First-principles data

formula, system, method, remark, result
"hydroxylated monoclinic HfO2(001), with 7.6 bridging OH per nm², after adsorbing 3.8 HCl per nm²", 1.05 nm² cell, r2SCAN+rVV10, -, "⟨q_Bader⟩, added Cl, CN_Hf = 1 -0.73 e; average Cl-Hf distance for added Cl with 1 bonded Hf neighbors 2.575 Å"
"Si(100)-(2×1), with one H on each dimer atom, after adsorbing 5.1 HCl per nm²", 1.18 nm² cell, r2SCAN+rVV10, "a rebuilt layer, which a real surface needn't reach", "⟨q_Bader⟩, added H, CN_Si = 1 -0.67 e; average H-Si distance for added H with 1 bonded Si neighbors 1.490 Å"
initially adsorbate-free monoclinic ZrO2(-111) after uptake of 5.3 HCl per nm², 1.33 nm² surface cell, r2SCAN+rVV10, "a rebuilt layer, which a real surface needn't reach", "⟨q_Bader⟩, added Cl, CN_Zr = 1 -0.70 e; average Cl-Zr distance for added Cl with 1 bonded Zr neighbors 2.556 Å"
"initially bare α-Al2O3(0001), after adsorbing 2.9 HBr per nm²", 1.37 nm² cell, r2SCAN+rVV10, -, "⟨q_Bader⟩, added Br, CN_Al = 1 -0.81 e; average Br-Al distance for added Br with 1 bonded Al neighbors 2.258 Å"
rearranged configuration of a-SiO2 with free surface OH after HCl adsorption at 0.7 molecules/nm², 1.45 nm² surface cell, r2SCAN+rVV10, "a rebuilt layer, which a real surface needn't reach; one patch of a glass that a learned potential made", "⟨q_Bader⟩, added H, CN_O = 1 0.62 e; average H-O distance for added H with 1 bonded O neighbors 0.965 Å"
"hydroxylated wurtzite ZnO(0001), with 5.6 bridging OH per nm², after adsorbing 0.9 HF per nm²", 1.08 nm² cell, r2SCAN+rVV10, "a rebuilt layer, which a real surface needn't reach; the polar slab has an unscreened field", "⟨q_Bader⟩, added F, CN_Zn = 3 -0.80 e; average F-Zn distance for added F with 3 bonded Zn neighbors 2.166 Å"
"originally adsorbate-free Ge(100) with buckled dimer rows in p(2×2) order, with 3.1 H nm⁻² added by adsorption", 1.28 nm² surface cell, r2SCAN+rVV10, -, "⟨q_Bader⟩, added H, CN_Ge = 1 -0.30 e; average H-Ge distance for added H with 1 bonded Ge neighbors 1.539 Å"
"initially bare InP(110), after adsorbing 10.9 F per nm²", 1.47 nm² cell, r2SCAN+rVV10, "a rebuilt layer, which a real surface needn't reach", "⟨q_Bader⟩, added F, CN_P = 1 -0.82 e; average F-P distance for added F with 1 bonded P neighbors 1.575 Å"
"anatase TiO2(101) following replacement of oxygen by fluorine on the bare surface, 1.7 O/nm² removed and 2 F added per O", 1.16 nm² surface cell, r2SCAN+rVV10, -, "⟨q_Bader⟩, added F, CN_Ti = 2 -0.71 e; average F-Ti distance for added F with 2 bonded Ti neighbors 1.988 Å"
"HF-adsorbed β-Si3N4(0001) (0.7 HF per nm², starting termination 6.0 F and 6.0 NH per nm²)", 1.50 nm² surface cell, r2SCAN+rVV10, -, "⟨q_Bader⟩, added H, CN_F = 1 0.75 e; average H-F distance for added H with 1 bonded F neighbors 0.937 Å"
"a rearranged form of hydroxylated hexagonal La2O3(0001), with OH, after adsorbing 0.8 HF per nm²", 1.20 nm² cell, r2SCAN+rVV10, "a rebuilt layer, which a real surface needn't reach", "⟨q_Bader⟩, added H, CN_O = 1 0.53 e; average H-O distance for added H with 1 bonded O neighbors 0.962 Å"
"N-adsorbed Al(110) (θ = 1.1 N/nm², initially adsorbate-free surface)", 0.90 nm² surface cell, r2SCAN+rVV10, -, "⟨q_Bader⟩, added N, CN_Al = 4 -2.62 e; average N-Al distance for added N with 4 bonded Al neighbors 1.908 Å"
amorphous InGaZnO4 with 12.0 S-for-O substitutions per nm² on its originally clean surface, 1.16 nm² surface cell, r2SCAN+rVV10, "a rebuilt layer, which a real surface needn't reach; one patch of a glass that a learned potential made; the slab may be too thin", "mean Bader charge (added S bonded to 1 Ga, 1 In and 2 Zn, with at least one of those over 0.6 Å above it) -0.98 e; mean S-Ga bond length (added S bonded to 1 Ga, 1 In and 2 Zn, with at least one of those over 0.6 Å above it) 2.379 Å; mean S-In bond length (added S bonded to 1 Ga, 1 In and 2 Zn, with at least one of those over 0.6 Å above it) 2.746 Å; mean S-Zn bond length (added S bonded to 1 Ga, 1 In and 2 Zn, with at least one of those over 0.6 Å above it) 2.345 Å"
"O-adsorbed Cu(110) (θ = 2.8 O/nm², initially adsorbate-free surface)", 0.72 nm² surface cell, r2SCAN+rVV10, "a rebuilt layer, which a real surface needn't reach", "⟨q_Bader⟩, added O, CN_Cu = 4 -1.12 e; average O-Cu distance for added O with 4 bonded Cu neighbors 1.904 Å"
"HCl-covered GaN(10-10) (3.0 HCl/nm², initially bare)", 0.99 nm² surface cell, r2SCAN+rVV10, -, "⟨q_Bader⟩, added Cl, CN_Ga = 1 -0.63 e; average Cl-Ga distance for added Cl with 1 bonded Ga neighbors 2.172 Å"
β-Ga2O3(010) prehydroxylated to 5.8 terminal and 5.8 bridging OH per nm² and then covered with 0.7 adsorbed HCl per nm², 1.37 nm² surface cell, r2SCAN+rVV10, -, "⟨q_Bader⟩, added H, CN_O = 1 0.63 e; average H-O distance for added H with 1 bonded O neighbors 0.973 Å"